Calculated properties

[r2SCAN meta-GGA] GdCuO2 in P63/mmc, at 3 GPa: volume = 15.6 Å³ per atom